| Crystal | Symmetry | Functional | Calculated E_gap [eV] |
|---|---|---|---|
| CrN (chromium mononitride) | I4/m | HSE06 | 0.00 |